Simulation summary

compound & case & functional & remark & energy change from the hydride to a hydroxyl with two neighboring trapped electrons at charge -1 [eV] \\
\hline
interstitial hydrogen in amorphous indium gallium oxide (In:Ga = 1:1) & average over sites & HSE06 & a learned potential made the glass; not checked against measurements; some of its traps are shallow in r2SCAN, and may ionise in a larger cell & -0.42 \\
H at an interstitial site in low-density amorphous InGaZnO4, ρ = 5.53 g cm⁻³ & average over sites & r²SCAN & a learned potential made the glass; not checked against measurements; some of its traps are shallow in r2SCAN, and may ionise in a larger cell & -0.45 \\
interstitial H in amorphous In-Ga oxide (In:Ga = 1:5) & mean over sites & r²SCAN & a learned potential made the glass; not checked against measurements; some of its traps are shallow in r2SCAN, and may ionise in a larger cell & -0.24 \\